Simulation summary

We ran GFN1-xTB (tight binding) on GeSi5 (Imm2) and found that its computed band gap is 0.43 eV.